Calculated properties

| crystal | symmetry | case | theory | result |
|---|---|---|---|---|
| triclinic MnFeH4 | P1 | start: r²SCAN | spin-polarised G0W0@r2SCAN (with r2SCAN+U's spin-orbit coupling added) | r2SCAN+G0W0 band gap with SOC 1.13 eV; exchange splitting of the conduction band edge from G0W0 on top of r2SCAN including spin-orbit coupling 0.21 eV; E(lowest empty d) − E_CBM (G₀W₀/r²SCAN + SOC) 0.00 eV |
| cassiterite (tin dioxide) | - | (100) slab | the study of adsorption in HSE06+D4 (starting from r2SCAN+rVV10's structures) | ΔE_ads(CO) at the HSE06-D4 level -0.55 eV |
| hexagonal RaSnO3 | P63/mmc | - | r2SCAN (on a learned potential's structures, which DFT didn't relax again where its forces were small, with any size correction from that potential's own relaxations) | interstitial Cu migration barrier along the lowest-energy path 2.25 eV |
| orthorhombic Y2CdSe4 | Cmc21 | point defect V_Se^{×}, Se-rich growth conditions | r2SCAN+rVV10 | defect formation energy 3.2 eV |